Relaxed structures from a DFT study of these cases:
- a 2-atom Bi cluster on Si(111), with one CH3 on each top Si atom
- a single Bi adatom on Si(111), with one CH3 on each top Si atom
- a 3-atom Bi cluster on Si(111), with one CH3 on each top Si atom
- a 4-atom Bi cluster on Si(111), with one CH3 on each top Si atom
- a 5-atom Bi cluster on Si(111), with one CH3 on each top Si atom
- a 6-atom Bi cluster on Si(111), with one CH3 on each top Si atom

They can include metastable forms and reference structures, such as a clean host or a free molecule. Learned potentials proposed many of the starting structures, and made any amorphous part.

A slab (BiC9H36Si54, net moment 3 μB), relaxed in r2SCAN+rVV10 with the first 27 atoms held:
100
Lattice="11.531 0 0 -5.7655 9.9861 0 0 0 29.4" pbc="T T F"
H 1.919 1.111 2
H 5.762 1.111 2
H 9.606 1.111 2
H -0.003 4.44 2
H 3.841 4.44 2
H 7.684 4.44 2
H -1.925 7.769 2
H 1.919 7.769 2
H 5.762 7.769 2
Si 1.919 1.111 3.496
Si 5.762 1.111 3.496
Si 9.606 1.111 3.496
Si -0.003 4.44 3.496
Si 3.841 4.44 3.496
Si 7.684 4.44 3.496
Si -1.925 7.769 3.496
Si 1.919 7.769 3.496
Si 5.762 7.769 3.496
Si 3.841 0.002 4.28
Si 7.684 0.002 4.28
Si 11.528 0.002 4.28
Si 1.919 3.33 4.28
Si 5.762 3.33 4.28
Si 9.606 3.33 4.28
Si -0.003 6.659 4.28
Si 3.841 6.659 4.28
Si 7.684 6.659 4.28
Si 3.84 0.002 6.628
Si 7.684 0.002 6.629
Si 11.528 0.002 6.628
Si 1.918 3.33 6.628
Si 5.762 3.33 6.629
Si 9.605 3.33 6.629
Si -0.004 6.659 6.628
Si 3.84 6.659 6.628
Si 7.684 6.66 6.628
Si -0.004 2.221 7.411
Si 3.84 2.221 7.412
Si 7.683 2.221 7.412
Si 1.918 5.55 7.411
Si -1.926 5.55 7.412
Si 5.762 5.55 7.412
Si -3.848 8.879 7.414
Si -0.004 8.879 7.412
Si 3.84 8.879 7.411
Si -0.004 2.22 9.761
Si 3.839 2.221 9.761
Si 7.683 2.222 9.762
Si -1.927 5.551 9.761
Si 1.918 5.55 9.76
Si 5.762 5.551 9.761
Si -3.848 8.879 9.764
Si -0.005 8.88 9.761
Si 3.84 8.88 9.761
Si -0.005 4.44 10.546
Si 3.84 4.441 10.546
Si 1.917 7.771 10.546
Si 1.917 1.113 10.552
Si 5.761 1.112 10.551
Si 9.604 1.112 10.551
Si 7.683 4.441 10.551
Si -1.926 7.769 10.552
Si 5.761 7.769 10.552
C 1.914 1.115 12.458
C 5.759 1.111 12.456
C 9.603 1.112 12.457
C -0.007 4.442 12.452
C 3.835 4.439 12.452
C 7.681 4.44 12.457
C -1.924 7.769 12.458
C 1.919 7.769 12.452
C 5.758 7.767 12.458
H 6.378 0.303 12.848
H 10.214 0.297 12.849
H 0.902 0.989 12.847
H 4.748 0.978 12.845
H 8.591 0.99 12.846
H 10.002 2.05 12.848
H 6.148 2.053 12.848
H 0.61 3.632 12.846
H 4.44 3.621 12.849
H 8.293 3.626 12.848
H -1.017 4.317 12.846
H 2.82 4.322 12.836
H 6.669 4.316 12.846
H 0.39 5.383 12.839
H 4.235 5.375 12.847
H 8.079 5.378 12.849
H -1.307 6.958 12.85
H 2.535 6.954 12.838
H 6.378 6.959 12.849
H -2.935 7.639 12.849
H 0.908 7.639 12.845
H 4.747 7.633 12.848
H -1.531 8.709 12.849
H 2.315 8.705 12.848
H 2.528 0.303 12.851
H 2.309 2.054 12.85
H 6.147 8.708 12.85
Bi 1.916 5.551 15.917

A slab (BiC9H36Si54, net moment 3 μB), relaxed in r2SCAN+rVV10 with the first 27 atoms held:
100
Lattice="11.531 0 0 -5.7655 9.9861 0 0 0 29.4" pbc="T T F"
H 1.919 1.111 2
H 5.762 1.111 2
H 9.606 1.111 2
H -0.003 4.44 2
H 3.841 4.44 2
H 7.684 4.44 2
H -1.925 7.769 2
H 1.919 7.769 2
H 5.762 7.769 2
Si 1.919 1.111 3.496
Si 5.762 1.111 3.496
Si 9.606 1.111 3.496
Si -0.003 4.44 3.496
Si 3.841 4.44 3.496
Si 7.684 4.44 3.496
Si -1.925 7.769 3.496
Si 1.919 7.769 3.496
Si 5.762 7.769 3.496
Si 3.841 0.002 4.28
Si 7.684 0.002 4.28
Si 11.528 0.002 4.28
Si 1.919 3.33 4.28
Si 5.762 3.33 4.28
Si 9.606 3.33 4.28
Si -0.003 6.659 4.28
Si 3.841 6.659 4.28
Si 7.684 6.659 4.28
Si 3.84 0.002 6.629
Si 7.683 0.002 6.628
Si 11.527 0.002 6.628
Si 1.918 3.33 6.628
Si 5.761 3.33 6.628
Si 9.605 3.33 6.628
Si -0.004 6.66 6.628
Si 3.84 6.659 6.628
Si 7.683 6.659 6.628
Si -0.004 2.221 7.411
Si 3.84 2.221 7.413
Si 7.683 2.221 7.411
Si 5.761 5.55 7.412
Si -1.926 5.55 7.411
Si 1.918 5.55 7.412
Si -3.848 8.879 7.413
Si -0.004 8.879 7.413
Si 3.84 8.878 7.411
Si -0.004 2.221 9.76
Si 3.839 2.221 9.763
Si 7.682 2.222 9.76
Si -1.926 5.551 9.76
Si 1.919 5.551 9.761
Si 5.76 5.551 9.761
Si -3.847 8.879 9.763
Si -0.004 8.879 9.763
Si 3.839 8.878 9.761
Si 9.604 1.111 10.546
Si -0.004 4.441 10.546
Si 7.682 4.441 10.546
Si 1.917 1.112 10.552
Si 5.761 1.113 10.552
Si 3.839 4.441 10.551
Si -1.926 7.769 10.552
Si 1.917 7.77 10.551
Si 5.761 7.77 10.551
C 1.914 1.111 12.458
C 5.763 1.112 12.458
C 9.604 1.116 12.452
C -0.009 4.44 12.452
C 3.837 4.439 12.457
C 7.682 4.44 12.452
C -1.929 7.766 12.458
C 1.915 7.77 12.457
C 5.758 7.769 12.456
H 2.528 0.297 12.848
H 6.381 0.301 12.848
H 0.902 0.983 12.847
H 4.752 0.982 12.849
H 8.592 1.009 12.846
H 6.156 2.052 12.85
H 10.014 2.053 12.836
H 0.6 3.624 12.847
H 4.449 3.624 12.848
H 8.292 3.62 12.839
H -1.023 4.315 12.836
H 2.825 4.315 12.846
H 6.672 4.32 12.846
H 0.386 5.377 12.849
H 8.089 5.373 12.847
H -1.324 6.946 12.85
H 2.533 6.96 12.849
H 6.38 6.963 12.849
H -2.942 7.65 12.846
H 0.904 7.638 12.845
H 4.747 7.632 12.844
H 2.306 8.711 12.848
H 6.142 8.712 12.848
H 10.208 0.299 12.85
H 2.309 2.049 12.851
H 4.235 5.376 12.85
H -1.524 8.7 12.852
Bi 9.6 3.318 15.951

A slab (BiC9H36Si54, net moment 3 μB), relaxed in PBEsol with the first 27 atoms held:
100
Lattice="11.531 0 0 -5.7655 9.9861 0 0 0 29.4" pbc="T T F"
H 1.919 1.111 2
H 5.762 1.111 2
H 9.606 1.111 2
H -0.003 4.44 2
H 3.841 4.44 2
H 7.684 4.44 2
H -1.925 7.769 2
H 1.919 7.769 2
H 5.762 7.769 2
Si 1.919 1.111 3.496
Si 5.762 1.111 3.496
Si 9.606 1.111 3.496
Si -0.003 4.44 3.496
Si 3.841 4.44 3.496
Si 7.684 4.44 3.496
Si -1.925 7.769 3.496
Si 1.919 7.769 3.496
Si 5.762 7.769 3.496
Si 3.841 0.002 4.28
Si 7.684 0.002 4.28
Si 11.528 0.002 4.28
Si 1.919 3.33 4.28
Si 5.762 3.33 4.28
Si 9.606 3.33 4.28
Si -0.003 6.659 4.28
Si 3.841 6.659 4.28
Si 7.684 6.659 4.28
Si 3.84 0.002 6.625
Si 7.684 0.002 6.625
Si 11.528 0.002 6.625
Si 1.918 3.33 6.625
Si 5.762 3.33 6.625
Si 9.605 3.33 6.625
Si -0.004 6.659 6.625
Si 3.84 6.659 6.625
Si 7.684 6.66 6.625
Si -0.004 2.221 7.405
Si 3.84 2.221 7.405
Si 7.683 2.221 7.406
Si 1.918 5.55 7.404
Si -1.926 5.55 7.405
Si 5.762 5.55 7.405
Si -3.848 8.879 7.408
Si -0.004 8.879 7.405
Si 3.84 8.879 7.405
Si -0.004 2.22 9.752
Si 3.839 2.221 9.753
Si 7.683 2.222 9.754
Si -1.927 5.551 9.753
Si 1.918 5.55 9.751
Si 5.762 5.551 9.753
Si -3.848 8.879 9.756
Si -0.005 8.88 9.752
Si 3.84 8.88 9.752
Si 1.917 1.113 10.542
Si 5.761 1.112 10.541
Si 9.604 1.112 10.541
Si -0.005 4.44 10.536
Si 3.84 4.441 10.536
Si 7.683 4.441 10.541
Si -1.926 7.769 10.542
Si 1.917 7.771 10.536
Si 5.761 7.769 10.542
C 1.914 1.115 12.448
C 5.759 1.111 12.446
C 9.603 1.112 12.446
C -0.007 4.442 12.441
C 3.835 4.439 12.442
C 7.681 4.44 12.446
C -1.924 7.769 12.448
C 1.919 7.769 12.441
C 5.758 7.767 12.447
H 2.566 0.319 12.842
H 6.416 0.32 12.839
H 10.251 0.314 12.84
H 0.897 0.948 12.838
H 4.743 0.937 12.836
H 8.586 0.949 12.837
H 2.276 2.079 12.841
H 6.114 2.077 12.839
H 9.969 2.074 12.839
H 0.648 3.648 12.837
H 4.477 3.638 12.84
H 8.331 3.643 12.839
H -1.022 4.276 12.837
H 2.815 4.28 12.827
H 6.664 4.275 12.837
H 0.357 5.407 12.83
H 4.202 5.399 12.838
H 8.045 5.402 12.84
H -1.269 6.975 12.841
H 2.573 6.971 12.829
H 6.416 6.975 12.84
H -2.94 7.598 12.84
H 0.904 7.598 12.836
H 4.743 7.592 12.839
H -1.564 8.733 12.84
H 2.282 8.73 12.839
H 6.114 8.733 12.841
Bi 1.916 5.551 15.907

A slab (BiC9H36Si54, net moment 3 μB), relaxed in rev-vdW-DF2 with the first 27 atoms held:
100
Lattice="11.531 0 0 -5.7655 9.9861 0 0 0 29.4" pbc="T T F"
H 1.919 1.111 2
H 5.762 1.111 2
H 9.606 1.111 2
H -0.003 4.44 2
H 3.841 4.44 2
H 7.684 4.44 2
H -1.925 7.769 2
H 1.919 7.769 2
H 5.762 7.769 2
Si 1.919 1.111 3.496
Si 5.762 1.111 3.496
Si 9.606 1.111 3.496
Si -0.003 4.44 3.496
Si 3.841 4.44 3.496
Si 7.684 4.44 3.496
Si -1.925 7.769 3.496
Si 1.919 7.769 3.496
Si 5.762 7.769 3.496
Si 3.841 0.002 4.28
Si 7.684 0.002 4.28
Si 11.528 0.002 4.28
Si 1.919 3.33 4.28
Si 5.762 3.33 4.28
Si 9.606 3.33 4.28
Si -0.003 6.659 4.28
Si 3.841 6.659 4.28
Si 7.684 6.659 4.28
Si 3.84 0.002 6.636
Si 7.684 0.002 6.637
Si 11.528 0.002 6.636
Si 1.918 3.33 6.636
Si 5.762 3.33 6.637
Si 9.605 3.33 6.637
Si -0.004 6.659 6.636
Si 3.84 6.659 6.636
Si 7.684 6.66 6.636
Si -0.004 2.221 7.428
Si 3.84 2.221 7.428
Si 7.683 2.221 7.429
Si 1.918 5.55 7.427
Si -1.926 5.55 7.428
Si 5.762 5.55 7.428
Si -3.848 8.879 7.43
Si -0.004 8.879 7.428
Si 3.84 8.879 7.428
Si -0.004 2.22 9.785
Si 3.839 2.221 9.785
Si 7.683 2.222 9.786
Si -1.927 5.551 9.785
Si 1.918 5.55 9.784
Si 5.762 5.551 9.785
Si -3.848 8.879 9.788
Si -0.005 8.88 9.785
Si 3.84 8.88 9.785
Si 1.917 1.113 10.582
Si 5.761 1.112 10.58
Si 9.604 1.112 10.58
Si -0.005 4.44 10.575
Si 3.84 4.441 10.576
Si 7.683 4.441 10.58
Si -1.926 7.769 10.582
Si 1.917 7.771 10.575
Si 5.761 7.769 10.581
C 1.914 1.115 12.497
C 5.759 1.111 12.495
C 9.603 1.112 12.496
C -0.007 4.442 12.491
C 3.835 4.439 12.491
C 7.681 4.44 12.496
C -1.924 7.769 12.497
C 1.919 7.769 12.491
C 5.758 7.767 12.497
H 2.554 0.313 12.893
H 6.404 0.314 12.89
H 10.239 0.308 12.891
H 0.898 0.961 12.889
H 4.744 0.951 12.887
H 8.587 0.963 12.888
H 2.287 2.071 12.892
H 6.126 2.07 12.89
H 9.981 2.067 12.89
H 0.636 3.643 12.888
H 4.465 3.632 12.891
H 8.319 3.637 12.89
H -1.021 4.29 12.888
H 2.816 4.294 12.878
H 6.665 4.289 12.888
H 0.368 5.4 12.881
H 4.213 5.392 12.889
H 8.056 5.395 12.891
H -1.281 6.969 12.892
H 2.561 6.965 12.88
H 6.404 6.969 12.891
H -2.939 7.612 12.891
H 0.905 7.611 12.887
H 4.744 7.606 12.89
H -1.553 8.726 12.891
H 2.293 8.722 12.89
H 6.125 8.725 12.892
Bi 1.916 5.551 15.958

A slab (Bi2C9H36Si54), relaxed in r2SCAN+rVV10 with the first 27 atoms held:
101
Lattice="11.531 0 0 -5.7655 9.9861 0 0 0 29.4" pbc="T T F"
H 1.919 1.111 2
H 5.762 1.111 2
H 9.606 1.111 2
H -0.003 4.44 2
H 3.841 4.44 2
H 7.684 4.44 2
H -1.925 7.769 2
H 1.919 7.769 2
H 5.762 7.769 2
Si 1.919 1.111 3.496
Si 5.762 1.111 3.496
Si 9.606 1.111 3.496
Si -0.003 4.44 3.496
Si 3.841 4.44 3.496
Si 7.684 4.44 3.496
Si -1.925 7.769 3.496
Si 1.919 7.769 3.496
Si 5.762 7.769 3.496
Si 3.841 0.002 4.28
Si 7.684 0.002 4.28
Si 11.528 0.002 4.28
Si 1.919 3.33 4.28
Si 5.762 3.33 4.28
Si 9.606 3.33 4.28
Si -0.003 6.659 4.28
Si 3.841 6.659 4.28
Si 7.684 6.659 4.28
Si 3.84 0.002 6.628
Si 7.684 0.001 6.628
Si 11.528 0.002 6.628
Si 1.918 3.33 6.628
Si 5.762 3.33 6.628
Si 9.607 3.33 6.628
Si -0.003 6.658 6.628
Si 3.841 6.659 6.629
Si 7.684 6.659 6.628
Si -0.003 2.22 7.414
Si 3.84 2.221 7.409
Si 7.685 2.221 7.409
Si -1.925 5.548 7.41
Si 1.919 5.549 7.41
Si 5.762 5.549 7.411
Si -3.847 8.878 7.41
Si -0.003 8.877 7.408
Si 3.841 8.878 7.41
Si -0.003 2.221 9.765
Si 3.839 2.222 9.758
Si 7.687 2.222 9.758
Si -1.925 5.549 9.759
Si 1.919 5.549 9.76
Si 5.763 5.55 9.761
Si -3.848 8.879 9.76
Si -0.003 8.877 9.756
Si 3.842 8.88 9.76
Si 5.763 1.113 10.536
Si 3.841 4.44 10.549
Si 7.685 4.44 10.549
Si -1.925 7.769 10.542
Si 1.921 7.769 10.543
Si 5.763 7.769 10.55
Si 1.92 1.111 10.552
Si 9.606 1.111 10.552
Si -0.003 4.442 10.551
C 5.761 1.109 12.442
C -1.927 7.763 12.448
C 1.91 7.765 12.449
C 1.923 1.109 12.458
C 9.6 1.108 12.458
C -0.007 4.444 12.459
C 3.836 4.438 12.456
C 7.681 4.436 12.456
C 5.759 7.767 12.456
H 6.37 0.29 12.83
H 10.205 0.287 12.85
H 0.911 0.988 12.849
H 4.748 0.985 12.831
H 8.586 0.991 12.846
H 2.324 2.046 12.849
H 6.163 2.044 12.838
H 4.437 3.616 12.848
H 8.283 3.613 12.847
H -1.021 4.333 12.846
H 2.822 4.327 12.843
H 6.667 4.323 12.843
H 0.401 5.378 12.85
H 4.245 5.371 12.849
H -1.324 6.938 12.833
H 2.508 6.942 12.846
H 6.36 6.944 12.848
H -2.939 7.651 12.842
H 0.892 7.653 12.827
H 4.745 7.657 12.844
H -1.513 8.691 12.848
H 6.169 8.699 12.849
H 2.533 0.293 12.85
H 10.006 2.041 12.852
H 0.595 3.623 12.853
H 8.09 5.368 12.851
H 2.311 8.697 12.852
Bi -0.1 7.696 16.035
Bi 5.794 0.365 16.193

A slab (Bi2C9H36Si54), relaxed in r2SCAN+rVV10 with the first 27 atoms held:
101
Lattice="11.531 0 0 -5.7655 9.9861 0 0 0 29.4" pbc="T T F"
H 1.919 1.111 2
H 5.762 1.111 2
H 9.606 1.111 2
H -0.003 4.44 2
H 3.841 4.44 2
H 7.684 4.44 2
H -1.925 7.769 2
H 1.919 7.769 2
H 5.762 7.769 2
Si 1.919 1.111 3.496
Si 5.762 1.111 3.496
Si 9.606 1.111 3.496
Si -0.003 4.44 3.496
Si 3.841 4.44 3.496
Si 7.684 4.44 3.496
Si -1.925 7.769 3.496
Si 1.919 7.769 3.496
Si 5.762 7.769 3.496
Si 3.841 0.002 4.28
Si 7.684 0.002 4.28
Si 11.528 0.002 4.28
Si 1.919 3.33 4.28
Si 5.762 3.33 4.28
Si 9.606 3.33 4.28
Si -0.003 6.659 4.28
Si 3.841 6.659 4.28
Si 7.684 6.659 4.28
Si 3.841 0.002 6.628
Si 7.684 0.002 6.627
Si 11.527 0.002 6.628
Si 1.919 3.33 6.629
Si 5.762 3.329 6.628
Si 9.606 3.329 6.628
Si -0.002 6.659 6.628
Si 3.84 6.659 6.628
Si 7.684 6.659 6.628
Si -0.003 2.221 7.412
Si 3.84 2.221 7.413
Si 7.684 2.22 7.411
Si -1.924 5.548 7.408
Si 1.919 5.549 7.412
Si 5.762 5.549 7.409
Si -3.847 8.879 7.408
Si -0.002 8.878 7.409
Si 3.84 8.878 7.41
Si -0.002 2.221 9.763
Si 3.841 2.221 9.763
Si 7.684 2.22 9.761
Si -1.923 5.548 9.757
Si 1.919 5.549 9.763
Si 5.762 5.55 9.758
Si -3.847 8.88 9.756
Si -0.001 8.879 9.758
Si 3.839 8.88 9.759
Si 9.606 1.111 10.55
Si 7.685 4.44 10.543
Si -1.923 7.769 10.537
Si 1.919 7.768 10.55
Si 5.762 7.77 10.541
Si 1.919 1.11 10.551
Si 5.763 1.111 10.55
Si -0.003 4.44 10.551
Si 3.842 4.441 10.551
C 7.678 4.44 12.45
C -1.931 7.767 12.443
C 5.76 7.763 12.446
C 1.915 1.103 12.458
C 5.758 1.107 12.457
C 9.602 1.109 12.456
C -0.009 4.442 12.458
C 3.843 4.44 12.458
C 1.915 7.768 12.456
H 2.515 0.279 12.849
H 6.359 0.284 12.849
H 10.206 0.289 12.849
H 0.901 0.991 12.845
H 4.743 0.996 12.844
H 8.588 0.995 12.843
H 10.008 2.043 12.849
H 8.278 3.62 12.849
H -1.024 4.332 12.846
H 2.83 4.326 12.849
H 6.661 4.329 12.832
H 0.4 5.375 12.849
H 4.25 5.374 12.85
H 8.083 5.374 12.845
H -1.331 6.946 12.84
H 2.517 6.947 12.849
H 6.369 6.943 12.831
H 4.749 7.643 12.838
H -2.948 7.652 12.825
H 0.9 7.656 12.844
H -1.528 8.702 12.838
H 2.323 8.701 12.849
H 6.168 8.692 12.85
H 2.324 2.035 12.854
H 6.167 2.039 12.852
H 0.592 3.62 12.852
H 4.447 3.62 12.85
Bi 6.686 5.982 16.032
Bi -2.839 7.728 16.202

A slab (Bi2C9H36Si54), relaxed in r2SCAN+rVV10 with the first 27 atoms held:
101
Lattice="11.531 0 0 -5.7655 9.9861 0 0 0 29.4" pbc="T T F"
H 1.919 1.111 2
H 5.762 1.111 2
H 9.606 1.111 2
H -0.003 4.44 2
H 3.841 4.44 2
H 7.684 4.44 2
H -1.925 7.769 2
H 1.919 7.769 2
H 5.762 7.769 2
Si 1.919 1.111 3.496
Si 5.762 1.111 3.496
Si 9.606 1.111 3.496
Si -0.003 4.44 3.496
Si 3.841 4.44 3.496
Si 7.684 4.44 3.496
Si -1.925 7.769 3.496
Si 1.919 7.769 3.496
Si 5.762 7.769 3.496
Si 3.841 0.002 4.28
Si 7.684 0.002 4.28
Si 11.528 0.002 4.28
Si 1.919 3.33 4.28
Si 5.762 3.33 4.28
Si 9.606 3.33 4.28
Si -0.003 6.659 4.28
Si 3.841 6.659 4.28
Si 7.684 6.659 4.28
Si 3.839 0.002 6.63
Si 7.683 0.002 6.63
Si 11.526 0.003 6.63
Si 1.917 3.33 6.63
Si 5.761 3.331 6.63
Si 9.605 3.33 6.63
Si -0.005 6.659 6.63
Si 3.839 6.66 6.63
Si 7.682 6.659 6.63
Si -0.005 2.221 7.414
Si 3.838 2.222 7.412
Si 7.683 2.222 7.411
Si -1.927 5.55 7.411
Si 1.917 5.55 7.411
Si 5.76 5.55 7.413
Si -3.849 8.879 7.412
Si -0.005 8.879 7.41
Si 3.839 8.879 7.412
Si -0.005 2.223 9.767
Si 3.837 2.224 9.763
Si 7.683 2.224 9.763
Si -1.927 5.55 9.763
Si 1.916 5.55 9.763
Si 5.76 5.552 9.764
Si -3.85 8.881 9.763
Si -0.005 8.88 9.761
Si 3.84 8.882 9.763
Si 5.759 1.115 10.545
Si -1.929 7.769 10.544
Si 1.918 7.77 10.544
Si 1.916 1.113 10.553
Si 9.603 1.113 10.553
Si -0.006 4.443 10.554
Si 3.837 4.442 10.551
Si 7.681 4.442 10.551
Si 5.76 7.771 10.551
C 1.917 1.113 12.459
C 5.762 1.114 12.451
C 9.599 1.112 12.459
C -0.01 4.444 12.46
C 3.834 4.442 12.458
C 7.679 4.442 12.457
C -1.93 7.774 12.451
C 1.909 7.767 12.451
C 5.757 7.772 12.457
H 6.386 0.305 12.835
H 0.904 0.99 12.848
H 4.753 0.974 12.844
H 8.587 0.981 12.846
H 6.15 2.054 12.847
H -1.024 4.332 12.847
H 2.82 4.316 12.844
H 6.666 4.319 12.844
H 8.075 5.38 12.85
H -1.31 6.967 12.847
H -2.941 7.646 12.844
H 0.892 7.638 12.825
H 4.745 7.641 12.845
H -1.538 8.718 12.835
H 2.297 8.707 12.848
H 6.147 8.712 12.849
H 2.528 0.298 12.851
H 10.216 0.302 12.851
H 2.315 2.05 12.851
H 9.989 2.053 12.852
H 0.592 3.623 12.854
H 4.445 3.628 12.85
H 8.29 3.628 12.851
H 0.397 5.377 12.855
H 4.229 5.379 12.851
H 2.519 6.955 12.85
H 6.373 6.962 12.851
Bi 0.043 8.777 15.835
Bi 0.608 7.827 18.255

A slab (Bi2C9H36Si54), relaxed in r2SCAN+rVV10 with the first 27 atoms held:
101
Lattice="11.531 0 0 -5.7655 9.9861 0 0 0 29.4" pbc="T T F"
H 1.919 1.111 2
H 5.762 1.111 2
H 9.606 1.111 2
H -0.003 4.44 2
H 3.841 4.44 2
H 7.684 4.44 2
H -1.925 7.769 2
H 1.919 7.769 2
H 5.762 7.769 2
Si 1.919 1.111 3.496
Si 5.762 1.111 3.496
Si 9.606 1.111 3.496
Si -0.003 4.44 3.496
Si 3.841 4.44 3.496
Si 7.684 4.44 3.496
Si -1.925 7.769 3.496
Si 1.919 7.769 3.496
Si 5.762 7.769 3.496
Si 3.841 0.002 4.28
Si 7.684 0.002 4.28
Si 11.528 0.002 4.28
Si 1.919 3.33 4.28
Si 5.762 3.33 4.28
Si 9.606 3.33 4.28
Si -0.003 6.659 4.28
Si 3.841 6.659 4.28
Si 7.684 6.659 4.28
Si 3.839 0.002 6.63
Si 7.683 0.003 6.63
Si 11.526 0.002 6.63
Si 1.918 3.33 6.63
Si 5.761 3.331 6.631
Si 9.604 3.33 6.63
Si -0.005 6.659 6.63
Si 3.84 6.66 6.63
Si 7.682 6.659 6.63
Si -0.005 2.221 7.412
Si 3.839 2.221 7.413
Si 7.682 2.221 7.413
Si -1.927 5.55 7.41
Si 1.917 5.55 7.41
Si 5.76 5.55 7.413
Si -3.849 8.879 7.411
Si -0.005 8.879 7.411
Si 3.839 8.879 7.412
Si -0.006 2.221 9.763
Si 3.839 2.223 9.765
Si 7.682 2.223 9.765
Si -1.928 5.552 9.761
Si 1.917 5.551 9.761
Si 5.76 5.551 9.765
Si -3.851 8.881 9.763
Si -0.005 8.881 9.761
Si 3.84 8.881 9.763
Si -0.006 4.441 10.545
Si -1.929 7.772 10.545
Si 1.917 7.771 10.546
Si 1.916 1.114 10.552
Si 5.76 1.113 10.552
Si 9.603 1.113 10.552
Si 3.837 4.442 10.552
Si 7.682 4.442 10.553
Si 5.76 7.771 10.551
C 1.916 1.112 12.458
C 5.758 1.109 12.459
C 9.603 1.114 12.458
C -0.005 4.448 12.452
C 3.833 4.443 12.459
C 7.683 4.443 12.459
C -1.928 7.764 12.451
C 1.91 7.771 12.452
C 5.756 7.77 12.457
H 2.528 0.296 12.848
H 6.375 0.297 12.849
H 10.217 0.302 12.85
H 0.903 0.987 12.847
H 4.746 0.978 12.846
H 8.591 0.989 12.846
H 9.999 2.053 12.85
H -1.017 4.338 12.845
H 2.819 4.321 12.845
H 6.671 4.316 12.848
H 0.404 5.386 12.832
H -1.326 6.936 12.831
H 2.505 6.946 12.849
H 6.371 6.958 12.85
H 4.744 7.642 12.844
H -2.94 7.651 12.844
H 0.892 7.662 12.832
H 2.317 8.702 12.85
H 2.314 2.049 12.851
H 6.15 2.048 12.853
H 0.602 3.632 12.851
H 4.442 3.628 12.852
H 8.298 3.631 12.851
H 4.231 5.38 12.852
H 8.078 5.382 12.852
H -1.513 8.691 12.851
H 6.149 8.709 12.851
Bi -0.083 6.575 15.89
Bi -0.604 5.778 18.374

A slab (Bi2C9H36Si54), relaxed in PBEsol with the first 27 atoms held:
101
Lattice="11.531 0 0 -5.7655 9.9861 0 0 0 29.4" pbc="T T F"
H 1.919 1.111 2
H 5.762 1.111 2
H 9.606 1.111 2
H -0.003 4.44 2
H 3.841 4.44 2
H 7.684 4.44 2
H -1.925 7.769 2
H 1.919 7.769 2
H 5.762 7.769 2
Si 1.919 1.111 3.496
Si 5.762 1.111 3.496
Si 9.606 1.111 3.496
Si -0.003 4.44 3.496
Si 3.841 4.44 3.496
Si 7.684 4.44 3.496
Si -1.925 7.769 3.496
Si 1.919 7.769 3.496
Si 5.762 7.769 3.496
Si 3.841 0.002 4.28
Si 7.684 0.002 4.28
Si 11.528 0.002 4.28
Si 1.919 3.33 4.28
Si 5.762 3.33 4.28
Si 9.606 3.33 4.28
Si -0.003 6.659 4.28
Si 3.841 6.659 4.28
Si 7.684 6.659 4.28
Si 3.84 0.002 6.625
Si 7.684 0.002 6.625
Si 11.528 0.002 6.625
Si 1.918 3.33 6.625
Si 5.762 3.33 6.625
Si 9.606 3.33 6.625
Si -0.003 6.659 6.625
Si 3.841 6.659 6.625
Si 7.684 6.659 6.625
Si -0.003 2.221 7.407
Si 3.84 2.221 7.405
Si 7.684 2.221 7.405
Si -1.925 5.549 7.405
Si 1.919 5.549 7.405
Si 5.762 5.55 7.405
Si -3.847 8.878 7.406
Si -0.003 8.878 7.405
Si 3.841 8.878 7.405
Si -0.003 2.221 9.755
Si 3.839 2.222 9.752
Si 7.686 2.222 9.752
Si -1.925 5.55 9.752
Si 1.919 5.55 9.751
Si 5.763 5.55 9.752
Si -3.847 8.879 9.753
Si -0.003 8.878 9.752
Si 3.842 8.88 9.752
Si 1.919 1.111 10.542
Si 5.763 1.113 10.535
Si 9.606 1.112 10.542
Si -0.003 4.442 10.541
Si 3.841 4.441 10.539
Si 7.684 4.441 10.54
Si -1.925 7.769 10.539
Si 1.92 7.769 10.538
Si 5.763 7.769 10.541
C 1.922 1.111 12.448
C 5.761 1.114 12.443
C 9.604 1.109 12.448
C -0.006 4.442 12.448
C 3.838 4.441 12.445
C 7.682 4.438 12.446
C -1.926 7.762 12.445
C 1.915 7.765 12.443
C 5.761 7.768 12.447
H 2.57 0.312 12.841
H 6.405 0.311 12.837
H 10.248 0.307 12.84
H 0.906 0.949 12.841
H 4.743 0.953 12.833
H 8.587 0.95 12.839
H 2.289 2.072 12.84
H 6.131 2.075 12.836
H 9.975 2.068 12.842
H 0.636 3.638 12.842
H 4.479 3.636 12.837
H 8.323 3.632 12.838
H -1.024 4.287 12.837
H 2.819 4.288 12.835
H 6.664 4.285 12.836
H 0.368 5.401 12.842
H 4.213 5.399 12.838
H 8.058 5.395 12.841
H -1.286 6.952 12.831
H 2.553 6.959 12.839
H 6.4 6.962 12.839
H -2.943 7.609 12.84
H 0.894 7.614 12.83
H 4.742 7.616 12.837
H -1.544 8.713 12.85
H 2.286 8.721 12.847
H 6.138 8.725 12.841
Bi -0.071 7.713 16.064
Bi 5.823 0.348 16.244
